formula & space group & method & volume [Å³ per atom] \\
\hline
Au1 H4 Pd5 & C2/m & DFT-r2SCAN & 10.7 \\